Crystal & Symmetry & Theory & Bulk elastic modulus [GPa] \\
\hline
trigonal Zr$_3$S$_3$Se$_2$Te & P3m1 & DFT (LDA) & 39 \\
rhombohedral ordered GeS$_{0.25}$Se$_{0.75}$ & R$\bar{3}$m & PET-MAD-S 1.6 (machine-learned potential) & 57 \\